First-principles data

Q: What does r²SCAN, with a core hole give for Sc₆Co₂H (P2₁/c)?
A: The mean Sc 2p3/2 binding energy with a core hole is 398.42 eV and the range of the Sc 2p3/2 binding energies over the sites is 0.14 eV.